First-principles data

With DFT-PBEsol, we obtain for YTaB4 (space group Pmmm, No. 47) a heat of formation of -0.75 eV per atom. With r2SCAN+rVV10, we obtain for In3P2As (space group P3m1) (P3m1 order with 33% unlike pairs) (remark: doubtful: it includes the strain energy of another functional's geometry) a heat of formation of -0.34 eV per atom. With DFT-PBEsol, we obtain for La2NiLiSb4 (space group P-4m2, No. 115) a heat of formation of -0.85 eV per atom. With DFT-PBEsol, we obtain for Fe3Co2Mn (space group P4/mmm, No. 123) a heat of formation of 0.03 eV per atom. With PET-OMAD-S+D3(BJ) (machine-learned potential), we obtain for Mo4Se4TeS3 (space group Cm, No. 8) a heat of formation of -0.78 eV per atom. With DFT-PBE, we obtain for Sr4Bi2O (space group I4/mmm, No. 139) a heat of formation of -1.48 eV per atom. With SCAN, we obtain for GaAsP2Te6 (space group P21) (remark: doubtful: it includes the strain energy of another functional's geometry) a heat of formation of 0.12 eV per atom. With DFT-PBEsol, we obtain for FePdB2 (space group Pmc21, No. 26) a heat of formation of -0.18 eV per atom. With SevenNet-0 (machine-learned potential), we obtain for Nb2Re2Se7Te (space group Pm, No. 6) (remark: doubtful: it includes the strain energy of another functional's geometry) a heat of formation of -0.52 eV per atom. With DFT-PBE, we obtain for Fe3Co2Ni7 (space group Pmmm) a heat of formation of -0.07 eV per atom. Calculations on HfZrV2Si4 (space group Pm, No. 6) with DFT (r2SCAN) (remark: doubtful: it includes the strain energy of another functional's geometry) yield a heat of formation of -0.62 eV per atom. With DFT (r2SCAN), we obtain for Cd6S3Se2Te (space group Cm, No. 8) (remark: doubtful: it includes the strain energy of another functional's geometry) a heat of formation of -0.72 eV per atom. Calculations on Pb3Zn3S2Se4 (space group P4mm, No. 99) with DFT-PBE yield a heat of formation of -0.39 eV per atom. Calculations on InGaS2 (space group R3m, No. 160) with PET-OMAD-S+D3(BJ) (machine-learned potential) yield a heat of formation of -0.63 eV per atom. Calculations on SbTaS4 (space group Cm, No. 8) with PBE+D3(BJ) yield a heat of formation of -0.59 eV per atom. Calculations on TiNiSi2 (space group P4/mmm) with DFT-PBE yield a heat of formation of -0.51 eV per atom. With DFT (LDA), we obtain for K5AgSe3 (space group P-62m, No. 189) (remark: doubtful: it includes the strain energy of another functional's geometry) a heat of formation of -0.92 eV per atom. With DFT-PBE, we obtain for MgZnO2 (space group Pmc21) a heat of formation of -2.06 eV per atom. Calculations on KCeIrO4 (space group I4mm) with DFT (r2SCAN) (remark: doubtful: it includes the strain energy of another functional's geometry) yield a heat of formation of -2.08 eV per atom. With DFT-PBEsol, we obtain for Hf3TiO8 (space group C222, No. 21) a heat of formation of -3.51 eV per atom. Calculations on AlBN2 (space group Cm) with DFT (r2SCAN) (remark: doubtful: it includes the strain energy of another functional's geometry) yield a heat of formation of -0.37 eV per atom. Calculations on Sr2InNbS6 (space group Pmm2) with PET-OMat-S (machine-learned potential) yield a heat of formation of -1.19 eV per atom. Calculations on ScPb2BiO6 (space group Imm2, No. 44) with RPBE (remark: doubtful: it includes the strain energy of another functional's geometry) yield a heat of formation of -1.46 eV per atom. Calculations on AuGa3 (space group P63/mmc) with DFT-PBEsol yield a heat of formation of -0.05 eV per atom. With DFT-PBE, we obtain for MoTeO4 (space group Cmmm, No. 65) (remark: doubtful: it includes the strain energy of another functional's geometry) a heat of formation of -1.23 eV per atom. With PET-OMat-S (machine-learned potential), we obtain for PbSiC2 (space group P3m1) (P3m1 order with 12% unlike pairs) a heat of formation of 0.87 eV per atom. With DFT-PBE, we obtain for Sc5AlN6 (space group C2/m) (remark: doubtful: it includes the strain energy of another functional's geometry) a heat of formation of -2.01 eV per atom. Calculations on InGa3P4 (space group P-4m2, No. 115) with DFT-PBEsol yield a heat of formation of -0.34 eV per atom. Calculations on BeLu2P2S (space group P-6m2, No. 187) with SevenNet-0 (machine-learned potential) yield a heat of formation of -1.05 eV per atom. With DFT-PBE, we obtain for CuInSnO4 (space group Pmc21, No. 26) a heat of formation of -1.23 eV per atom. Calculations on Cs3Gd2Cl6Br3 (space group R-3c) with PBE+U yield a heat of formation of -2.50 eV per atom. With PW91, we obtain for LuCdGe (space group P63mc, No. 186) a heat of formation of -0.35 eV per atom.